Calculated properties

Q: What does DFT (r2SCAN) give for Ca5Rh [#12]?
A: The formation energy is -0.13 eV/atom.

Task: estimate the DFT (r2SCAN) result for Na2CeMnSe4 [#10].
Answer: formation energy -1.47 eV/atom

Q: What does DFT (r2SCAN) give for La6CoPdPt2 [#146]?
A: The formation energy is -0.63 eV/atom.

Q: What does r2SCAN+U+rVV10 give for TlCaTiCl6 [C2/c]?
A: The formation energy is -2.00 eV/atom.

Q: What does DFT (r2SCAN) give for Ta4GeC2N [#187]?
A: The formation energy is -0.69 eV/atom.

Q: What does DFT (r2SCAN) give for K2NaCo(CN)6 [#14]?
A: The formation energy is -0.22 eV/atom.

Q: What does DFT (r2SCAN) give for Fe3NiRh6 [P21/m]?
A: The formation energy is -0.08 eV/atom.

Task: estimate the DFT (r2SCAN) result for Mg2Cu [#140].
Answer: formation energy -0.09 eV/atom
In the lab, Mg2Cu (Fddd) shows a formation enthalpy of -28.8 kJ/mol (298 K).